Computed values

Q: What does PET-MAD-S 1.6 (machine-learned potential) give for trigonal Mg$_6$SeS$_2$Te$_3$ (space group P31m)?
A: The VRH shear modulus G is 16.87 GPa, the polycrystalline Young's modulus (Hill) is 44.80 GPa, the highest zone-center phonon frequency of the computed cell is 338.1 cm⁻¹, the ΔH$_{mix}$ relative to Mg$_2$SeTe (P3m1) and Mg$_2$STe (P3m1) is -1.107 meV/atom, the Poisson's ratio ν$_H$ in the Hill approximation is 0.328 and the polycrystalline longitudinal elastic wave velocity v$_l$ is 4.487 km s⁻¹.

Task: estimate the SevenNet-l3i5 (machine-learned potential) result for tetragonal RbAlO$_2$ (rubidium aluminate) (space group I$\bar{4}$2d).
Answer: VRH shear modulus G 28.25 GPa, polycrystalline Young's modulus (Hill) 74.75 GPa, elastic tensor component C$_{11}$ 146.8 GPa, elastic tensor component C$_{12}$ 17.84 GPa, elastic tensor component C$_{13}$ 54.89 GPa and elastic tensor component C$_{33}$ 88.38 GPa

Q: What does PBEsol give for NaBa4Ta3O12 (space group Im-3m)?
A: The VRH shear modulus G is 85.47 GPa, the polycrystalline Young's modulus (Hill) is 212.2 GPa, the elastic tensor component C$_{11}$ is 268.1 GPa, the elastic tensor component C$_{12}$ is 71.26 GPa, the elastic tensor component C$_{44}$ is 77.78 GPa and the Poisson's ratio ν$_H$ in the Hill approximation is 0.242.

Q: What does PET-MAD-S 1.6 (machine-learned potential) give for Al3GaSb2As2 (space group Cmm2)?
A: The VRH shear modulus G is 33.23 GPa, the polycrystalline Young's modulus (Hill) is 83.69 GPa, the highest zone-center phonon frequency of the computed cell is 352.1 cm⁻¹, the ΔH$_{mix}$ relative to Al$_3$GaSb$_4$ (P$\bar{4}$3m) and Al$_3$GaAs$_4$ (P$\bar{4}$3m) is 32.83 meV/atom, the Poisson's ratio ν$_H$ in the Hill approximation is 0.259 and the calculated Vickers hardness (empirical relation) is 5.018 GPa.

Q: What does PET-OMAD-S+D3(BJ) (machine-learned potential) give for wurtz-stannite GaCd$_2$AgSe$_4$?
A: The VRH shear modulus G is 15.12 GPa, the polycrystalline Young's modulus (Hill) is 41.77 GPa, the Poisson's ratio ν$_H$ in the Hill approximation is 0.381, the polycrystalline longitudinal elastic wave velocity v$_l$ is 3.659 km s⁻¹, the isotropic aggregate V$_S$ is 1.603 km s⁻¹ and the θ$_D$ from elastic constants is 183.4 K.

Q: What does MACE-MPA-0 (machine-learned potential) give for tetragonal Al$_2$AuTi$_3$ (space group P4/mmm)?
A: The VRH shear modulus G is 62.68 GPa, the polycrystalline Young's modulus (Hill) is 162.6 GPa, the elastic tensor component C$_{11}$ is 203.1 GPa, the elastic tensor component C$_{12}$ is 74.79 GPa, the elastic tensor component C$_{13}$ is 114.0 GPa and the elastic tensor component C$_{33}$ is 192.5 GPa.

Q: What does MACE-MPA-0 (machine-learned potential) give for SrZnO2 (space group Pna21)?
A: The VRH shear modulus G is 18.09 GPa, the polycrystalline Young's modulus (Hill) is 50.31 GPa, the Poisson's ratio ν$_H$ in the Hill approximation is 0.390, the polycrystalline longitudinal elastic wave velocity v$_l$ is 4.632 km s⁻¹, the isotropic aggregate V$_S$ is 1.965 km s⁻¹ and the θ$_D$ from elastic constants is 260.4 K.

Task: estimate the SevenNet-0 (machine-learned potential) result for orthorhombic Cu$_6$Au$_5$Mn (space group Immm).
Answer: VRH shear modulus G 28.38 GPa, polycrystalline Young's modulus (Hill) 79.34 GPa, Poisson's ratio ν$_H$ in the Hill approximation 0.398, polycrystalline longitudinal elastic wave velocity v$_l$ 3.539 km s⁻¹, isotropic aggregate V$_S$ 1.458 km s⁻¹ and θ$_D$ from elastic constants 200.4 K

Q: What does MACE-MPA-0 (machine-learned potential) give for tetragonal Bi$_2$NiCoZr$_2$ (space group P$\bar{4}$m2)?
A: The VRH shear modulus G is 62.62 GPa, the polycrystalline Young's modulus (Hill) is 162.3 GPa, the ΔH$_{mix}$ relative to ZrNiBi (F$\bar{4}$3m) and ZrCoBi (F$\bar{4}$3m) is -4.802 meV/atom, the Poisson's ratio ν$_H$ in the Hill approximation is 0.295, the polycrystalline longitudinal elastic wave velocity v$_l$ is 4.688 km s⁻¹ and the isotropic aggregate V$_S$ is 2.526 km s⁻¹.

Q: What does EAM (force field) give for orthorhombic Cu$_4$Au$_5$Pd (space group Cmmm)?
A: The VRH shear modulus G is 35.03 GPa, the polycrystalline Young's modulus (Hill) is 97.04 GPa, the highest zone-center phonon frequency of the computed cell is 200.7 cm⁻¹, the ΔH$_{mix}$ relative to Au$_3$Cu$_2$ (I4/mmm) and Pd$_3$Cu$_2$ (I4/mmm) is 4.759 meV/atom, the Poisson's ratio ν$_H$ in the Hill approximation is 0.385 and the polycrystalline longitudinal elastic wave velocity v$_l$ is 3.516 km s⁻¹.

Q: What does PBEsol give for hexagonal PdCa$_3$Ba (space group P6$_3$/mmc)?
A: The VRH shear modulus G is 9.34 GPa, the polycrystalline Young's modulus (Hill) is 23.58 GPa, the elastic tensor component C$_{11}$ is 27.90 GPa, the elastic tensor component C$_{12}$ is 11.70 GPa, the elastic tensor component C$_{13}$ is 9.35 GPa and the elastic tensor component C$_{33}$ is 32.28 GPa.

Task: estimate the PBEsol result for tetragonal AuYO (space group P4/nmm).
Answer: VRH shear modulus G 32.79 GPa, polycrystalline Young's modulus (Hill) 88.56 GPa, elastic tensor component C$_{11}$ 157.0 GPa, elastic tensor component C$_{12}$ 84.34 GPa, elastic tensor component C$_{13}$ 69.00 GPa and elastic tensor component C$_{33}$ 134.6 GPa